- hexagonal Nb2CuAl3 (space group P63/mmc, no. 194), (10-10) surface, film 4.4 angstroms in thickness: r²SCAN density of states within about 0.2 eV of the Fermi level 0.820 states/eV per atom
- monoclinic Ca3Cu2Al7 (space group C2/m, no. 12), (100) surface, film 13.5 angstroms in thickness: SG4 work function 3.51 eV
- orthorhombic CoNi3Cu2 (space group Pmn21, no. 31), (100) surface, film 3.7 angstroms in thickness: HSE (remark: doubtful) spin polarisation near the Fermi level -7.54 %
- NiAl2O4 (space group I41/amd), Cu substituting for Al, 1 in 8: GGA-PBEsol substitution energy 6.10 eV
- monoclinic Mo2TiSe3Te3 (space group Cm, no. 8): HSE theoretical band gap 0.00 eV
- monoclinic Ca3Ir2Ge4 (space group C2/m, no. 12), (010) surface, film 8.6 angstroms in thickness: HSE (remark: doubtful: it includes the strain energy of another functional's geometry) surface energy 1.01 J/m2
- monoclinic NaLi3Mn2Br4Cl4 (space group Pm, no. 6): GGA-PBEsol net magnetic moment 0.71 μB/atom
- hexagonal Y3CuSiS7 (space group P63, no. 173), bromine substituting for sulfur (Br_{S}) (site 2 of 3), substitution level 1/14: HSE theoretical widest gap near the Fermi level 2.655 eV, theoretical gap between filled and empty levels 0.000 eV